We ran DFT (LDA) on CaB2GeO6 in No. 148 and found that its formation energy is -2.76 eV per atom.

We ran mBEEF on Nb2Ru3Sn2 in R3m and found that its formation energy is -0.43 eV per atom.

When Ti3ZnC2 MAX phase is calculated with LAK, the formation energy is -0.75 eV per atom.

We ran r2SCAN-L on Pb3HgSnS5 in R3m and found that its formation energy is -0.51 eV per atom.

When In4PAs2Sb in No. 111 is calculated with r2SCAN+rVV10 (remark: doubtful: it includes the strain energy of another functional's geometry), the formation energy is -0.29 eV per atom.

We ran N12 on Hf2ZrNi4Sb4 in I-42m and found that its formation energy is -0.66 eV per atom.

We ran DFT-r2SCAN on WTiN in P2/m and found that its formation energy is -0.77 eV per atom.

We ran OFR2 on TiPdNiAl in F-43m and found that its formation energy is -0.66 eV per atom.